DFT-r2SCAN predicts that VHf (Pm3̄m, no. 221) (up-up-down-down magnetic structure) (remark: doubtful) has an E − E(FM start) of -105.5 meV per V atom.